DFT results

| Formula | Space group | Case | Functional | Density of states at the Fermi level [states/(eV atom)] |
|---|---|---|---|---|
| tungsten disilicide | I4/mmm | free-standing 1.03 nm diameter [001] nanowire, 48 atoms per repeat, as W16Si32 | RPBE on rescaled r²SCAN geometries | 0.475 |
| tantalum carbide | Fm-3m | randomly placed S atoms on C sites, 2.9 per 100 lattice sites, or 6% of the C sites | PBEsol | 0.33 |